Calculated properties

Within ωB97M-V//ωB97X-D3(BJ), the gas-phase ion-pair formation e⁻ + MoF5(NHMe) → MoF5⁻ + NHMe⁺ (rearranged) + e⁻ (remark: not checked against measurements; far from the other functionals) is found to have a thermochemical threshold Eth(0 K) of 4.57 eV.
Within ωB97M-V//ωB97X-D3(BJ), the gas-phase dissociative electron attachment e⁻ + PEt2 → PEt⁻ + C2H5 (remark: not checked against measurements) is found to have a thermochemical threshold Eth(0 K) of 2.07 eV.
Within PBE0-D3(BJ)//ωB97X-D3(BJ), the BF(NH3)⁺ + F + 2e⁻ channel in electron ionization of gaseous BF2(NH3) (remark: not checked against measurements) is found to have a thermochemical threshold Eth(0 K) of 12.62 eV.
Within CCSD(T)//ωB97X-D3(BJ), the gas-phase dissociative electron attachment e⁻ + ZnCl(OEt) → ZnCl⁻ + OEt (remark: not checked against measurements; a structure keeps a stray imaginary mode) is found to have a thermochemical threshold Eth(0 K) of 1.59 eV.